DFT results

scalar-relativistic r2SCAN run on Li–K pair (neutral atoms, isolated), lowest electronic state found, positive if the K end is positive finished: net electric dipole at a pair distance of 2 Å = 2.82 D, net electric dipole at a pair distance of 2.2 Å = 2.75 D, net electric dipole at a pair distance of 2.4 Å = 2.77 D, net electric dipole at a pair distance of 2.6 Å = 2.84 D, net electric dipole at a pair distance of 2.8 Å = 2.95 D
scalar-relativistic r2SCAN run on an isolated pair of neutral Cu and Sb atoms, lowest electronic state found, positive if the Sb end is positive finished: net electric dipole at a pair distance of 1.3 Å = 0.09 D, net electric dipole at a pair distance of 1.4 Å = -0.43 D, net electric dipole at a pair distance of 1.5 Å = -0.85 D, net electric dipole at a pair distance of 1.6 Å = -1.18 D, net electric dipole at a pair distance of 1.8 Å = -1.61 D, net electric dipole at a pair distance of 2 Å = -1.84 D
scalar-relativistic r2SCAN run on Si–Rb pair (neutral atoms, isolated), lowest electronic state found, positive if the Rb end is positive finished: net electric dipole at a pair distance of 1.8 Å = 6.52 D, net electric dipole at a pair distance of 2 Å = 6.84 D, net electric dipole at a pair distance of 2.2 Å = 5.08 D, net electric dipole at a pair distance of 2.4 Å = 6.70 D, net electric dipole at a pair distance of 2.6 Å = 7.83 D
scalar-relativistic r2SCAN run on Kr–Mo pair (neutral atoms, isolated), lowest electronic state found, positive if the Mo end is positive finished: net electric dipole at a pair distance of 2.2 Å = -3.80 D, net electric dipole at a pair distance of 2.4 Å = -3.24 D, net electric dipole at a pair distance of 2.6 Å = -2.65 D, net electric dipole at a pair distance of 2.8 Å = -2.09 D, net electric dipole at a pair distance of 3 Å = -1.59 D, net electric dipole at a pair distance of 3.25 Å = -1.08 D
PBE0-D3(BJ) run on gaseous La(OMe)3 finished: dipole moment = 2.42 D, energy of the highest-lying occupied molecular orbital = -7.01 eV, computed energy difference between the LUMO and the HOMO = 5.83 eV, zero point energy = 318.5 kJ mol⁻¹, S° at T = 298 K = 495 J/(mol K), calculated harmonic wavenumber of the strongest IR absorption band = 1156 cm⁻¹
ωB97M-V without VV10//ωB97X-D3(BJ) run on gaseous HfFCl3, name: trichlorofluorohafnium finished: dipole moment = 0.13 D
ωB97X-D3(BJ) run on gaseous Ti(SiH3)Br3 finished: dipole moment = 0.12 D
rev-vdW-DF2 run on gaseous Ga2(hmds)2(C7H17N2)2H2 (C7H17N2 has SMILES CN(C)CC(C)(C)C[NH-]), from the crystal with space group P21/c, 2 formula units per primitive cell finished: dipole moment = 0.00 D, ⟨Ga–N⟩ = 1.980 angstrom
ωB97M-V without VV10//ωB97X-D3(BJ) run on gaseous NbOBr3, name: tribromooxoniobium finished: dipole moment = 1.09 D
scalar-relativistic r2SCAN run on Nb–Ba pair (neutral atoms, isolated), lowest electronic state found, positive if the Ba end is positive finished: net electric dipole at a pair distance of 2.4 Å = 4.10 D, net electric dipole at a pair distance of 2.6 Å = 2.24 D
ωB97M-V without VV10//ωB97X-D3(BJ) run on gaseous SnMe3(SMe), name: (methanethiolato)trimethyltin finished: dipole moment = 2.02 D
scalar-relativistic r2SCAN run on Br–Hg pair (neutral atoms, isolated), lowest electronic state found, positive if the Hg end is positive finished: net electric dipole at a pair distance of 1.4 Å = -0.74 D, net electric dipole at a pair distance of 1.5 Å = -0.59 D, net electric dipole at a pair distance of 1.6 Å = -0.41 D, net electric dipole at a pair distance of 1.8 Å = 0.04 D, net electric dipole at a pair distance of 2 Å = 0.65 D, net electric dipole at a pair distance of 2.2 Å = 1.35 D
ωB97M-V without VV10//ωB97X-D3(BJ) run on gaseous Rh(acac)3, name: tris(acetylacetonato)rhodium finished: dipole moment = 0.01 D
ωB97X-D3(BJ) run on gaseous Mo(CH3N(CH3)NH)Cl4 finished: dipole moment = 8.40 D
ωB97M-V without VV10//ωB97X-D3(BJ) run on gaseous Ir(MeCp)(C2H4)2, name: bis(ethylene)(methylcyclopentadienyl)iridium finished: dipole moment = 1.99 D
scalar-relativistic r2SCAN run on Ar–Ge pair (neutral atoms, isolated), lowest electronic state found, positive if the Ge end is positive finished: net electric dipole at a pair distance of 0.5 Å = 0.86 D, net electric dipole at a pair distance of 0.6 Å = -2.66 D, net electric dipole at a pair distance of 0.7 Å = -3.12 D, net electric dipole at a pair distance of 0.8 Å = -3.40 D, net electric dipole at a pair distance of 0.9 Å = -3.73 D, net electric dipole at a pair distance of 1 Å = -4.09 D